diamond cubic Si (Fd-3m), interstitial K, charge +1 | HSE06 | on-site force constant of K (in any direction) 13.5 eV/Å²